Simulation summary

## SnSi7C8 (P3m1, no. 156), -3% uniaxial strain along [0001], other dimensions held
PBE+D3 results
calculated smallest direct gap: 2.733 eV

## Hf2GeSiO8 (Cmm2), on the lattice of Pb2GeSiO8
LAK results
calculated smallest direct gap: 3.131 eV